Calculated properties

r2SCAN+SOC gives C$_{2}$Ga$_{2}$Ta$_{5}$Ti (Amm2, orthorhombic) a formation energy per atom of -0.6 eV atom⁻¹.

MACE-MPA-0 (machine-learned potential) gives Ni$_{2}$Si$_{3}$Zr (I4/mmm, tetragonal) a formation energy per atom of -0.7 eV atom⁻¹.

r2SCAN+rVV10 predicts that C2H5N3S3 (Cc) (remark: doubtful: it includes the strain energy of another functional's geometry) has a formation energy per atom of 0.0 eV atom⁻¹.

PBEsol gives Ca2MgWO6 (P21/c) a formation energy per atom of -2.9 eV atom⁻¹.